Cd3GeBr8 (space group R-3m)
functional: r2SCAN+rVV10
volume per atom: 29 A^3/atom

Sr₃Ba₂Ge₄ (space group P2₁/c)
functional: r²SCAN
volume per atom: 33 A^3/atom

Ru₅Sc₃Si₂ (space group P4/mbm)
functional: r²SCAN
volume per atom: 15 A^3/atom

half-Heusler SnCoTa
functional: r²SCAN
volume per atom: 17 A^3/atom